DFT results

formula, symmetry, system, functional, remark, result, expt.
MgGeO3, C2/m, "(100) surface, 12.4 Å film", DFT-HSE06, -, E_vac − E_CBM 4.46 eV, -
Heusler Co2FeGe, #225, -, DFT-PBE, -, lattice parameter a 5.737 Å, a = 5.738 Å (Heusler)
SnPb2SeTe2, P-3m1, "(10-10) surface, 7.7 Å film", DFT-PBEsol, -, surface energy σ 0.40 J m⁻², -
SiO2, -, "(110)-oriented film, thickness: approx. 12 Å", HSE06@PBE, -, calculated band-gap energy 5.62 eV, -
Co2NiAg, P3m1, "Cu substituting for Ni (site 2 of 2), 25% Cu", DFT-PBEsol, doubtful, DOS within ~0.4 eV of EF 1.041 states/eV per atom; DOS spin polarization near EF -66.73 %; total magnetization of the cell 15.38 μ_B, -
NbWCN, Cm, "(010) surface, 8.7 Å film", DFT (LDA), -, calculated band-gap energy 0.00 eV, -
IrO2, #136, "(100) surface plane, 9.0-Å-thick slab", DFT-PBEsol, -, avg. NN distance rNN 1.946 Å; extent of the slab's atomic coordinates along the surface normal 8.675 Å; shortest interatomic distance d_min 1.934 Å, -
Zr2Sn2S5Se3, Cm, "Cl substituting for S (site 2 of 3), 1 in 10", DFT-r2SCAN, -, calculated E_gap (HOMO-LUMO) 0.000 eV; calculated max. energy gap near EF 0.208 eV, -